- Cr4 Ta5 W1 (P4/mmm, No. 123): MACE-MPA-0 (machine-learned potential) arithmetic mean of the Voigt and Reuss shear moduli 93.37 GPa, aggregate Young's modulus Y (VRH) 249.8 GPa, elastic stiffness constant C11 452.6 GPa, elastic stiffness constant C12 155.1 GPa, elastic stiffness constant C13 159.2 GPa, elastic stiffness constant C33 454.4 GPa